Simulation summary

crystal & symmetry & system & measured & functional & result \\
\hline
K4TeI2 & No. 91 & compare: mixture & - & DFT (PBE) & volume in PBE 57.24 Å³ per atom; formation energy in PBE -1.236 eV per atom \\
Co2Ga2Se2S3 & C2 & - & - & r2SCAN meta-GGA & net moment 0.0 μB per atom \\
Cu4BS3 & No. 148 & - & - & HSE06 hybrid DFT & energy of formation -0.2 eV per atom \\
Mn4Co2ZnGa & No. 5 & - & - & r2SCAN meta-GGA & energy of formation -0.1 eV per atom \\
NaMn2O3 & Immm & - & - & r2SCAN meta-GGA & volume 11 Å³ per atom \\
NaBH4 & P63mc & - & - & DFT (PBE) & volume 10 Å³ per atom \\
Ni2(AsO4)F & I41/amd & - & - & PBE+U & largest atomic moment 1.73 μB; magnetisation 0.00 T; lead of parallel spins over the best other order -9 meV per magnetic atom \\
Li2MgTiO4 & No. 31 & - & - & r2SCAN meta-GGA & volume 11 Å³ per atom \\
Nb3SnH & P42/mmc & element: H & - & r2SCAN meta-GGA & mean binding energy of the H 0.63 eV per atom; swelling with the H, against the emptied crystal 3.4 %; energy above rivals with all the H removed -69 meV per atom; size of the swelling with its H 3.4 %; mean binding energy of H 0.63 eV \\
La9Mn2I8 & P-3m1 & - & - & DFT (PBE) & density 6.58 g/cm³; energy above competing phases 15 meV/atom; cohesive energy 3.86 eV/atom; states at Fermi level 0.56 per eV per atom \\
BiB2O3F3 & No. 8 & - & - & r²SCAN with spin-orbit coupling & spin splitting at the valence edge in r2SCAN 22 meV; spin splitting at the conduction edge in r2SCAN 186 meV; valley splitting of the valence edge in r2SCAN 22 meV \\
Ta2Si & No. 140 & - & density = 13.54 g/cm³ (tetragonal, X-ray density) & DFT (PBE) & density 13.29 g/cm³; cohesive energy 7.50 eV/atom; states at Fermi level 0.52 per eV per atom \\